Computed values

According to r²SCAN, Hf substituting for Bi in La2BiO2 (space group I4/mmm) (1 in 5) has a substitution energy of 3.4 eV.

According to GGA-PBEsol, a P substitutional on Si (site 5 of 5) in monoclinic Ti3Si5C8 (space group Cm, no. 8) (substituted fraction x = 1/10) has a substitution energy of 0.7 eV.

According to LDA, a S substitutional on Te (next to 6 Bi) in rhombohedral SnGeBi2Te5 (space group R3m, no. 160) (substituted fraction x = 1/20) (remark: doubtful: it includes the strain energy of another functional's geometry) has a substitution energy of -0.3 eV.

According to MACE-MPA-0+D3(BJ) (machine-learned potential), a Te substitutional on Se (site 2 of 2) in γ-GaSe (substituted fraction x = 1/14) has a substitution energy of 0.6 eV.

At the SevenNet-0 (machine-learned potential) level, a Hf substitutional on Mg in CaIrO3-type MgGeO3 (substituted fraction x = 1/6) shows a substitution energy of -1.6 eV.

At the HSE level, a Ga substitutional on Zn (site 2 of 3) in orthorhombic Sr2Zn4AlSn3 (space group C222, no. 21) (substituted fraction x = 1/12) shows a substitution energy of 0.2 eV.

At the r²SCAN level, a Li substitutional on Nb in A15 Nb3Ge (space group Pm-3n, no. 223) (substituted fraction x = 1/24) shows a substitution energy of 0.7 eV.

According to PET-OMat-S (machine-learned potential), a Mg substitutional on Ti (next to 1 Al, 12 Fe and 3 Ti) in trigonal Ti3Fe8Al (space group P3m1, no. 156) (substituted fraction x = 1/9) has a substitution energy of 1.3 eV.

At the HSE level, Cr substituting for Si in C54 TiSi2 (space group Fddd) (1 in 24) shows a substitution energy of 2.7 eV.

At the HSE level, a P substitutional on S (next to 3 Cr and 1 Mg) in rhombohedral Mg2InCr3S8 (space group R-3m, no. 166) (substituted fraction x = 1/16) (remark: not the ground state; doubtful: it includes the strain energy of another functional's geometry) shows a substitution energy of 2.8 eV.

At the GGA-PBEsol level, Cr substituting for Rh in L12 TaRh3 (space group Pm-3m) (1 in 24) shows a substitution energy of 1.2 eV.

According to OFR2, Si substituting for Sb in Y4Sb3 (space group I-43d) (1 in 12) (remark: doubtful: it includes the strain energy of another functional's geometry) has a substitution energy of 0.8 eV.

At the PET-OMat-S (machine-learned potential) level, a Pb substitutional on P (site 6 of 8) in orthorhombic BaP10 (space group Cmc21, no. 36) (substituted fraction x = 1/60) shows a substitution energy of 1.2 eV.

According to HSE, a Pb substitutional on Sn in D019 Ti3Sn (substituted fraction x = 1/6) (remark: doubtful: it includes the strain energy of another functional's geometry) has a substitution energy of 0.9 eV.

According to PET-OMat-S (machine-learned potential), a Te substitutional on S (site 2 of 3) in orthorhombic Cu2ZnGeS4 (substituted fraction x = 1/16) has a substitution energy of 1.0 eV.

At the r²SCAN level, a Sb substitutional on Sn in rhombohedral ScFe2SnO6 (space group R3, no. 146) (substituted fraction x = 1/4) (remark: doubtful) shows a substitution energy of 1.4 eV.